Simulation summary

Calculations on LiKO (#129) with r2SCAN+rVV10 yield a volume of 13 Å³ per atom.
Calculations on TiHf2CS2 (#166) with r2SCAN meta-GGA yield a density of 8.95 g/cm³, a cohesive energy of 6.62 eV/atom and a states at Fermi level of 0.28 per eV per atom.